MnI2 in C2/m, #12, -1.6% uniaxial strain along [010] by LDA → magnetic moment per atom 0.00 μB per atom
MnPSe3 in R-3, +4.5% shear strain between [11-20] and [1-100] by rev-vdW-DF2 → magnetic moment per atom 0.00 μB per atom